DFT results

## O vacancy with added 2 Cl near the interface of amorphous SiO2 on amorphous InGaZnO4 (model 2), at a depth of 0.5 Å in amorphous InGaZnO4 from interface 1
hybrid DFT (HSE06) results
remark: one site in one model; includes a wider rearrangement of the stack; a lower structure may be missing; not checked against measurements
binding energy (positive if bound) relative to 2 free Cl atoms (Fermi level at the VBM of amorphous InGaZnO4): 1.04 eV
binding energy (positive if bound) relative to 2 free Cl atoms (Fermi level at mid-gap of amorphous InGaZnO4): 3.66 eV
binding energy (positive if bound) relative to 2 free Cl atoms (Fermi level at the CBM of amorphous InGaZnO4): 6.28 eV